Calculated properties

Within DFT (PBEsol), AgNCO (space group R3m, No. 160) is found to have a lowest zone-center optical phonon frequency (negative if imaginary) of 52.82 1/cm, an ε∞ (isotropic average) of 3.514 and a long-wavelength refractive index n∞ averaged over polarisation directions of 1.875.
Within DFT (PBEsol), the zinc tin chloride ZnSnCl6 (space group R-3, No. 148) (+3% (0001) biaxial strain) is found to have a mean atomic volume of 23.6 Å³/atom.
Within r2SCAN meta-GGA, Sr2Fe4GeP3 (space group Amm2) (+0.75% shear strain between [100] and [010]) is found to have a calculated band-gap energy of 0.00 eV.
SrNbNO2 (space group P4/mmm, No. 123) was studied in r2SCAN meta-GGA, where its density equals 5.686 g/cm³, its mean nearest-neighbour (NN) spacing equals 2.187 Å, its lattice parameter a equals 4.032 Å, its c-axis lattice parameter equals 4.068 Å and its smallest separation between any niobium atom and another atom equals 2.016 Å.
Within r2SCAN meta-GGA, Rb2SiH6 (space group Fm-3m, No. 225) is found to have a B0 of 19 GPa.
the yttrium cobalt iron germanide YCoFeGe2 (space group I-4m2, No. 119) was studied in MACE-MPA-0 (machine-learned potential), where its C44 equals 71.44 GPa, its νH equals 0.287, its speed of sound (longitudinal, polycrystalline) equals 5.370 km s⁻¹, its transverse sound velocity vt of the polycrystalline aggregate equals 2.935 km s⁻¹ and its elastic-constant Debye temperature TD equals 386.8 K.
LaSb2O4Cl (space group P4/mmm, No. 123) was studied in SevenNet-l3i5 (machine-learned potential), where its lowest zone-center optical phonon frequency (negative if imaginary) equals 21.79 1/cm.
Within EAM (force field), Pt2Cu3Au3 intermetallic (space group Pm, No. 6) (Pm-type order, 43% pairs of dissimilar atoms) is found to have an elastic-constant Debye temperature TD of 215.4 K.
Within HSE06 hybrid DFT, MgCu2In2S5 (space group P1) (P1 order) is found to have a calculated band-gap energy of 1.13 eV.
LaPd2Al2 intermetallic (space group P4/nmm, No. 129) was studied in r2SCAN meta-GGA, where its DOS within ~0.2 eV of EF equals 0.669 states/eV per atom.
Within WC, PdFeCl4 (space group I-4) (spins parallel) is found to have a maximum local spin moment of 3.336 μB.
Within PBEsol+DMFT, CoPtSn8 intermetallic (space group C222, No. 21) is found to have a maximum long-time d-shell magnetic moment in the paramagnetic phase of 0.117 μB, a largest instantaneous d-shell magnetic moment of 1.374 μB and an effective mass enhancement of 1.099.
Within HLE17, GaSiO3 (space group P-31m, No. 162) (shear strain of +2.25% between the [1-100] and [0001] directions) is found to have an electron band mass of 0.42 m₀.
the yttrium cobalt copper oxide Y2CoCuO6 (space group R-3, No. 148) was studied in r2SCAN meta-GGA, where its mean atomic volume equals 10.5 Å³/atom.
Within PBEsol+SOC, Co9ZnGa2 intermetallic (space group P4/mmm, No. 123) is found to have a DOS within ~0.4 eV of EF of 1.440 states/eV per atom, a maximum local spin moment of 1.545 μB and a maximum absolute local orbital moment of 0.117 μB.
Within PET-OMAD-S (machine-learned potential), potassium thiogallate (space group I-42d, No. 122) is found to have a lowest zone-center optical phonon frequency (negative if imaginary) of 62.42 1/cm.
Ti2CoPd intermetallic (space group P4/mmm, No. 123) was studied in r2SCAN meta-GGA, where its E_f equals -0.40 eV atom⁻¹.
ordered Sc2Se2Te0.5S0.5 (space group C2/m, No. 12) was studied in rev-vdW-DF2, where its E_f equals -1.63 eV atom⁻¹.
Within HSE06 hybrid DFT, ordered Cs0.5Rb0.5NaSe0.5S0.5 (space group C2, No. 5) is found to have a calculated band-gap energy of 3.10 eV.
Within r2SCAN meta-GGA, Mg2Ge3ZnS6 (space group P2/m) (on the lattice of Mg2Cd3ZnS6) is found to have a calculated band-gap energy of 0.00 eV.
Pt3Ir2Al (space group Cmmm) was studied in SG4, where its E_f equals -0.26 eV atom⁻¹.
Experiment gives S (native sulfur, Fddd) at ambient pressure a band gap of 2.6 eV (approximate). Within DD-r²SCANH, cyclohexasulfur (sulphur) (1.5 GPa) is found to have a calculated band-gap energy of 3.47 eV.
Within HSE12, vanadium digermanide (space group Pnma, No. 62) is found to have a calculated band-gap energy of 0.00 eV.
Cd7Se5Te2 (space group R3m, No. 160) was studied in HSE06 hybrid DFT, where its calculated minimum direct band gap equals 0.961 eV.